| Compound | Symmetry | System | Functional | Result |
|---|---|---|---|---|
| tetragonal Gd2BiO2 | I4/mmm, tetragonal | Ta substitutional on Gd, 25% Ta-doped | GGA-PBEsol | DOS near EF (about ±0.4 eV) 0.757 states/eV per atom; spin polarization near EF -54.29 %; total spin moment per cell 20.84 μ_B; largest local spin magnetic moment μ_spin 6.806 μ_B |
| rhombohedral Mg4Ta3TiN8 | R-3m, rhombohedral | neutral vacancy on the N sublattice (next to 3 Mg, 2 Ta and 1 Ti), supercell of 32 atoms | GGA-PBEsol | DOS near EF (about ±0.4 eV) 0.278 states/eV per atom |
| monoclinic Ag6Zn6Sn | C2/m, monoclinic | neutral vacancy on the Zn sublattice (site 2 of 3), supercell of 26 atoms | r²SCAN | DOS near EF (about ±0.4 eV) 0.283 states/eV per atom |
| oP10-iron tetraboride | - | P substitutional on B (6-fold site), 12.5% P-doped | r²SCAN | DOS near EF (about ±0.4 eV) 0.264 states/eV per atom; spin polarization near EF -8.98 %; total spin moment per cell 1.909 μ_B; largest local spin magnetic moment μ_spin 1.133 μ_B |
| rhombohedral SrCo4O8 | R-3m, rhombohedral | neutral interstitial Co, supercell of 26 atoms | r2SCAN+rVV10 | DOS near EF (about ±0.4 eV) 0.378 states/eV per atom; spin polarization near EF -59.85 %; total spin moment per cell 5 μ_B; largest local spin magnetic moment μ_spin 2.441 μ_B |
| trigonal ordered HfTaS0.5Se3.5 | P3m1, trigonal | - | r²SCAN | DOS near EF (about ±0.4 eV) 0.343 states/eV per atom |
| rhombohedral Fe2Se3 (iron(III) selenide) | R-3c, rhombohedral | - | v2-sregTM | DOS near EF (about ±0.4 eV) 0.724 states/eV per atom |
| tetragonal Ti2Ir2Sn | P4/mbm, tetragonal | neutral vacancy on the Sn sublattice, supercell of 30 atoms | r²SCAN | DOS near EF (about ±0.4 eV) 0.498 states/eV per atom |
| Ta6Nb | R-3 | - | GGA-PBEsol | DOS near EF (about ±0.4 eV) 1.319 states/eV per atom |
| monoclinic ordered CaLaAg4Si3.5Ge0.5 | Cm, monoclinic | middle pair | r²SCAN | DOS near EF (about ±0.4 eV) 0.267 states/eV per atom; pair interaction energy E_int (negative values indicate attraction) 0.018 eV |
| cubic CaAg4Sb | F-43m, cubic | - | GGA-PBEsol | DOS near EF (about ±0.4 eV) 0.356 states/eV per atom |
| orthorhombic ordered Zr0.5Ti0.5TaSi4 | Pmm2, orthorhombic | Mn substitutional on Ti, on 1 of 4 sublattice sites | r2SCAN+rVV10 | DOS near EF (about ±0.4 eV) 0.351 states/eV per atom; spin polarization near EF -3.20 %; total spin moment per cell 3.663 μ_B; largest local spin magnetic moment μ_spin 3.235 μ_B |
| L12 AuAg3 | - | - | r²SCAN | DOS near EF (about ±0.4 eV) 0.258 states/eV per atom |
| Zn8AlGa | C2/m | - | r²SCAN | DOS near EF (about ±0.4 eV) 0.278 states/eV per atom; highest Gamma-point phonon wavenumber of the calculated cell 317.6 cm⁻¹ |
| tetragonal W2B (ditungsten boride) | I4/mcm, tetragonal | - | optB88-vdW | DOS near EF (about ±0.4 eV) 0.549 states/eV per atom |
| tetragonal Ba4Zn4N | I4/mmm, tetragonal | K substitutional on Ba, on 1 of 16 sublattice sites | r2SCAN+SOC | DOS near EF (about ±0.4 eV) 0.685 states/eV per atom |
| La2YPt2 | P4/mbm | neutral O interstitial, 30-atom cell | r²SCAN | DOS near EF (about ±0.4 eV) 0.846 states/eV per atom |
| MgZr6Sn | P-6m2 | Sc substituting for Zr (site 1 of 2), 1 in 18 | N12 | DOS near EF (about ±0.4 eV) 1.003 states/eV per atom |
| VSb2Se4 | P-1 | W substituting for V (site 1 of 2), 1 in 4 | HSE | DOS near EF (about ±0.4 eV) 0.157 states/eV per atom; spin polarization near EF 50.39 %; total spin moment per cell 7 μ_B; largest local spin magnetic moment μ_spin 2.677 μ_B |
| hexagonal Ca2Zn3Al | P63/mmc, hexagonal | - | TM | DOS near EF (about ±0.4 eV) 0.394 states/eV per atom |
| hexagonal Sc3Zr3FeBi2 | P-62m, hexagonal | W substitutional on Zr, 11.1% W-doped | GGA-PBEsol | DOS near EF (about ±0.4 eV) 1.057 states/eV per atom |
| Pt3Ag3Te8 | R-3m | - | TASK | DOS near EF (about ±0.4 eV) 0.457 states/eV per atom |
| cubic ordered Nb3Se0.25S0.75 | Fm-3, cubic | - | GGA-PBEsol | DOS near EF (about ±0.4 eV) 0.556 states/eV per atom |
| La2PdSi3 | Fmmm | Ba substituting for La (next to 4 Pd and 8 Si), 1 in 8 | r²SCAN | DOS near EF (about ±0.4 eV) 0.424 states/eV per atom |